Simulation summary

A (112̄0)-cut slab of Ga₂Pd₄LaCa (about 9 Å thick, with Ba for the outermost Ca) was studied in DFT (r2SCAN), where its vacuum work function equals 2.94 eV.
Within DFT-PBEsol, a Co₂CuAs₂O₈(001) slab [P1̄] (6.2 Å film) is found to have a vacuum work function of 6.07 eV.
Within DFT (LDA), a sheet of PtPdTe3S (remark: doubtful) is found to have a vacuum work function of 4.50 eV.
Within DFT (r2SCAN), an ordered MnP₀.₅As₀.₅(100) slab [Pmn2₁] (9.7 Å film) is found to have a vacuum work function of 4.50 eV.
a Co₃FeSc₂(101̄0) slab [P6₃/mmc] (8.4 Å film) was studied in DFT (r2SCAN) (remark: doubtful), where its vacuum work function equals 3.28 eV.
an AgPd₂W(110) slab [P4/mmm] (5.9 Å film) was studied in hybrid DFT (HSE06), where its vacuum work function equals 4.50 eV.
Within DFT (r2SCAN), a Sc₂GeS(101̄0) slab [R3̄m] (4.3 Å film) is found to have a vacuum work function of 3.53 eV.
Within DFT-PBEsol, an Al₅Co₆Ti(010) slab [Cmmm] (18.1 Å film) is found to have a vacuum work function of 4.96 eV.